First-principles data

Within r2SCAN, Cu2Ba2PAs (P-6m2) is found to have a mean atomic volume of 24 Å³ per atom.
Within MS-PBEl, PdNi3Pt3Si2 (I-4m2) (P = 6 GPa) is found to have a mean density of states in a window of roughly ±0.2 eV centred on EF of 0.753 states/eV per atom.